DFT results

When C₇H₇NO₆Zn (C2/c) is calculated with r2SCAN+rVV10 shifted to the HSE06 gap, the photon energy at which the direct absorption coefficient reaches 1 μm⁻¹ is 5.08 eV, the calculated absorption onset relative to the band gap is 0.29 eV, the photon energy at which the direct absorption coefficient reaches 10 μm⁻¹ is 5.63 eV, the optical absorption coefficient for vertical transitions at a wavelength of 589 nm is 0.00 per μm and the η_max of an ideal 0.5 μm thick solar cell (direct transitions only) is 0.0 %.

When ErNaK₂Br₆ (P2₁/c) is calculated with r2SCAN+rVV10 shifted to the HSE06 gap (remark: 4f levels left out), the photon energy at which the direct absorption coefficient reaches 1 μm⁻¹ is 5.96 eV, the calculated absorption onset relative to the band gap is 0.02 eV, the photon energy at which the direct absorption coefficient reaches 10 μm⁻¹ is 6.04 eV, the optical absorption coefficient for vertical transitions at a wavelength of 589 nm is 0.00 per μm and the η_max of an ideal 0.5 μm thick solar cell (direct transitions only) is 0.0 %.

We ran r2SCAN+rVV10 shifted to the HSE06 gap on InZnSbF₆ (P3) and found that its photon energy at which the direct absorption coefficient reaches 1 μm⁻¹ is 3.74 eV, its calculated absorption onset relative to the band gap is 0.17 eV, its photon energy at which the direct absorption coefficient reaches 10 μm⁻¹ is 4.06 eV, its optical absorption coefficient for vertical transitions at a wavelength of 589 nm is 0.00 per μm and its η_max of an ideal 0.5 μm thick solar cell (direct transitions only) is 0.4 %.

We ran r2SCAN shifted to the HSE06 gap on BaGd2Si3O10 (P21/m) and found that its photon energy at which the direct absorption coefficient reaches 1 μm⁻¹ is 6.63 eV, its calculated absorption onset relative to the band gap is 0.09 eV, its photon energy at which the direct absorption coefficient reaches 10 μm⁻¹ is 7.81 eV, its optical absorption coefficient for vertical transitions at a wavelength of 589 nm is 0.00 per μm and its η_max of an ideal 0.5 μm thick solar cell (direct transitions only) is 0.0 %.

We ran r2SCAN shifted to the HSE06 gap on Mg₂Na₃P₅O₁₆ (P2/c) and found that its photon energy at which the direct absorption coefficient reaches 1 μm⁻¹ is 7.75 eV, its calculated absorption onset relative to the band gap is 0.99 eV, its photon energy at which the direct absorption coefficient reaches 10 μm⁻¹ is 9.17 eV, its optical absorption coefficient for vertical transitions at a wavelength of 589 nm is 0.00 per μm and its η_max of an ideal 0.5 μm thick solar cell (direct transitions only) is 0.0 %.

When Sr₃Cs₄F₁₀ (I4/mmm) is calculated with r2SCAN shifted to the HSE06 gap, the photon energy at which the direct absorption coefficient reaches 1 μm⁻¹ is 8.07 eV, the calculated absorption onset relative to the band gap is 0.13 eV, the photon energy at which the direct absorption coefficient reaches 10 μm⁻¹ is 9.23 eV, the optical absorption coefficient for vertical transitions at a wavelength of 589 nm is 0.00 per μm and the η_max of an ideal 0.5 μm thick solar cell (direct transitions only) is 0.0 %.

We ran r2SCAN+U shifted to the HSE06 gap on Zn₂FeP₂O₈ (P1̄) and found that its photon energy at which the direct absorption coefficient reaches 1 μm⁻¹ is 5.81 eV, its calculated absorption onset relative to the band gap is 2.19 eV, its photon energy at which the direct absorption coefficient reaches 10 μm⁻¹ is 6.61 eV, its optical absorption coefficient for vertical transitions at a wavelength of 589 nm is 0.00 per μm and its η_max of an ideal 0.5 μm thick solar cell (direct transitions only) is 0.0 %.

We ran r2SCAN shifted to the HSE06 gap on BeNa₄F₆ (Cc) and found that its photon energy at which the direct absorption coefficient reaches 1 μm⁻¹ is 8.18 eV, its calculated absorption onset relative to the band gap is 0.09 eV, its photon energy at which the direct absorption coefficient reaches 10 μm⁻¹ is 9.26 eV, its optical absorption coefficient for vertical transitions at a wavelength of 589 nm is 0.00 per μm and its η_max of an ideal 0.5 μm thick solar cell (direct transitions only) is 0.0 %.

When SrRb₂Br₄ (Pbam) is calculated with r2SCAN+rVV10 shifted to the HSE06 gap, the photon energy at which the direct absorption coefficient reaches 1 μm⁻¹ is 5.57 eV, the calculated absorption onset relative to the band gap is 0.11 eV, the photon energy at which the direct absorption coefficient reaches 10 μm⁻¹ is 6.58 eV, the optical absorption coefficient for vertical transitions at a wavelength of 589 nm is 0.00 per μm and the η_max of an ideal 0.5 μm thick solar cell (direct transitions only) is 0.0 %.

We ran r2SCAN shifted to the HSE06 gap on ZnMgLi₂F₆ (R3) and found that its photon energy at which the direct absorption coefficient reaches 1 μm⁻¹ is 8.91 eV, its calculated absorption onset relative to the band gap is 0.54 eV, its photon energy at which the direct absorption coefficient reaches 10 μm⁻¹ is 9.55 eV, its optical absorption coefficient for vertical transitions at a wavelength of 589 nm is 0.00 per μm and its η_max of an ideal 0.5 μm thick solar cell (direct transitions only) is 0.0 %.

We ran r2SCAN+rVV10 shifted to the HSE06 gap on C₁₅H₁₂N₄O (P1̄) and found that its photon energy at which the direct absorption coefficient reaches 1 μm⁻¹ is 3.24 eV, its calculated absorption onset relative to the band gap is 0.03 eV, its photon energy at which the direct absorption coefficient reaches 10 μm⁻¹ is 3.68 eV, its optical absorption coefficient for vertical transitions at a wavelength of 589 nm is 0.00 per μm and its η_max of an ideal 0.5 μm thick solar cell (direct transitions only) is 2.6 %.

We ran r2SCAN+rVV10 shifted to the HSE06 gap on BBr₃ (P6₃/m) and found that its photon energy at which the direct absorption coefficient reaches 1 μm⁻¹ is 5.18 eV, its calculated absorption onset relative to the band gap is 0.37 eV, its photon energy at which the direct absorption coefficient reaches 10 μm⁻¹ is 5.24 eV, its optical absorption coefficient for vertical transitions at a wavelength of 589 nm is 0.00 per μm and its η_max of an ideal 0.5 μm thick solar cell (direct transitions only) is 0.0 %.